Computed values

Within HSE06, a neutral F-site vacancy in RbAuF6 (R-3, No. 148) (24-site supercell) is found to have an average outward movement of the atoms coordinating the defect site of -0.029 Å and a maximum host-atom displacement of 0.314 Å.
Within r2SCAN, Nb3SiN (Cmcm) is found to have a heat of formation of -0.93 eV per atom.
Within PBEsol, RbKCl2(110) (Fm-3m, No. 225) (10.8 Å thick layer) is found to have an electron affinity (EA) of 1.19 eV.
A neutral Te-site vacancy (site 1 of 6) in W2MoTe6 (P3m1, No. 156) (36-site supercell) was studied in GAM, where its theoretical width of the largest electronic gap close to EF equals 0.385 eV and its theoretical energy gap between occupied and unoccupied states equals 0.385 eV.
Within r2SCAN-L, substitutional Si on the Cu site in B2 PdCu (Pm-3m, No. 221) (6.25% Si doping) is found to have a density of states within about 0.4 eV of the Fermi energy of 0.571 states/eV per atom.
Within r2SCAN, a neutral Sc-site vacancy in Sc3Pd2Al3Si (P31m, No. 157) (54-site supercell) is found to have an average outward movement of the atoms coordinating the defect site of -0.035 Å and a maximum host-atom displacement of 0.132 Å.
Ca2CdAsBi (Cmc21) was studied in PBEsol, where its Debye temperature ΘD from the average sound velocity equals 218.7 K.
The (100) surface of Ag2SnS2Se (Cmc21) (18.3 Å film) was studied in r2SCAN+D3(BJ), where its valence band maximum below the vacuum level equals 5.50 eV.
Within PBEsol, neutral Ga on the Mg site (12-fold site) in Mg6CuGa2 (P-62m, No. 189) (27-site supercell) is found to have a density of states within about 0.4 eV of the Fermi energy of 0.385 states/eV per atom.
BiGaSe3(110) (P21/m, No. 11) (13.9 Å thick layer) was studied in LDA, where its electron affinity (EA) equals 4.67 eV.
MgCd4S5(100) (I-4m2, No. 119) (8.2 Å thick layer) was studied in N12-SX, where its electron affinity (EA) equals 3.55 eV.
Within MS-PBEl, Bi substituting for Zn in Ag2ZnI4 (Pmn21) (1 in 4) (remark: doubtful: it includes the strain energy of another functional's geometry) is found to have a ΔE_sub of 1.89 eV.
Substitutional Ti on the As site in a sheet of InAsS3 (1 in every 4 substituted) was studied in HSE06 (remark: doubtful), where its electron affinity (EA) equals 4.88 eV.
LaScP (I4/mmm, No. 139) was studied in PBEsol, where its V/N equals 22.6 A^3/atom.
Substitutional Pt on the Ag site (next to 12 Ag) in Ag2Al (P4/nmm, No. 129) (1 in every 16 substituted) was studied in r2SCAN, where its ΔE_sub equals -0.20 eV.
Within HSE06, a neutral Pb-site vacancy in MgPb2SnSe4 (P-1, No. 2) (32-atom cell, chemical potentials of the pure elements) is found to have a formation enthalpy of 1.38 eV.
Within HSE06, Mo2RhNi(110) (Pmmm, No. 47) (11.0 Å thick layer) is found to have a theoretical bandgap energy of 0.00 eV.
Within MGGAC, substitutional Ni on the Co site in LaCoC2 (Amm2, No. 38) (1 in every 8 substituted) is found to have a density of states within about 0.4 eV of the Fermi energy of 0.339 states/eV per atom.
Within PBEsol, the (11-20) surface of Ba5Sr2 (R-3m) (10.2 Å film) is found to have an E_surf of 0.38 J m-2.
A neutral W self-interstitial in HfWC (P31m, No. 157) (27-atom cell, chemical potentials of the pure elements) was studied in MACE-MPA-0 (machine-learned potential), where its formation enthalpy equals 5.54 eV.
Within HSE06, Cd2Zn3S4Se(100) (I-4m2, No. 119) (3.9 Å thick layer) is found to have a valence band maximum below the vacuum level of 6.43 eV.
Substitutional Sn on the In site in HfIn2 (P4/mmm, No. 123) (1 in every 16 substituted) was studied in r2SCAN+D3(BJ)-ATM+SOC (remark: doubtful: it includes the strain energy of another functional's geometry), where its ΔE_sub equals -0.29 eV.
MgCo5Ga4(101) (P4/mmm, No. 123) (11.2 Å thick layer) was studied in GAM, where its work function φ equals 3.83 eV.
Mg3ZnO4(010) (Cm, No. 8) (4.9 Å thick layer) was studied in HISS, where its theoretical lowest direct band-gap energy E_dir equals 4.809 eV.
ErAgTe2 (P-421m, No. 113) was studied in HSE06, where its maximum local spin moment equals 2.995 μB.
HfZrTaSe6 (R3, No. 146) was studied in PET-OMAD-S (machine-learned potential) (remark: doubtful: it includes the strain energy of another functional's geometry), where its heat of formation equals -1.14 eV per atom.
MgCu2TiS4 (I-4) was studied in PBEsol (remark: doubtful), where its CBM effective mass equals 1.37 m_0.
Within PET-MAD-S 1.6 (machine-learned potential), Ru2GeSi(001) (P21, No. 4) (9.5 Å thick layer) is found to have an E_surf of 2.34 J m-2.
Ta2Nb5N7 (P-6m2, No. 187) was studied in PBEsol, where its heat of formation equals -1.33 eV per atom.
Pu2O2ICl (P4mm, No. 99) was studied in PBEsol+U, where its magnetization M equals 1.67 μB per atom.
Within r2SCAN+rVV10, CaCoF4 (I41/a, No. 88) is found to have a V/N of 12.3 A^3/atom.
The (010) surface of PdGa3Sn (P21/m) (3.9 Å film) was studied in r2SCAN+SOC, where its density of states within about 0.2 eV of the Fermi energy equals 0.332 states/eV per atom.